Simulation summary

Si (No. 227), S interstitial at the 30° Shockley partial dislocation, Burgers vector 1/6⟨112⟩, line along ⟨110⟩, glide plane (111), core structure: glide set, with its core atoms paired along the line, one defect per 15.4 Å of line by HSE06 on r²SCAN geometries (remark: the same calculation in r2SCAN missed its lab check) => defect–dislocation interaction energy, attraction counted as positive, Fermi energy 0.16 eV above the valence band edge 1.80 eV, defect–dislocation interaction energy, attraction counted as positive, Fermi energy 1.11 eV above the valence band edge 1.80 eV
SiC (No. 186), Ti_Si at a 90° Si-core Shockley partial on the (0001) basal plane, 4H polytype, Burgers vector 1/3⟨1-100⟩, line along ⟨11-20⟩, glide plane (0001), core structure: glide set, with the double-period reconstruction, one defect per 12.3 Å of line by dielectric-dependent r²SCAN hybrid on r²SCAN geometries (remark: the same calculation in r2SCAN missed its lab check in Si) => defect–dislocation binding energy for q = 0, positive for attraction 0.89 eV